Computed values

Ni1 Pt1 Te3 (space group R-3m, #166); r²SCAN+rVV10; absorption cross section per particle volume (C_abs/V) for a small sphere immersed in water, 400 to 700 nm 17 μm²/μm³; absorption cross section per particle volume (C_abs/V) for a small sphere immersed in water, 700 to 1350 nm 4.8 μm²/μm³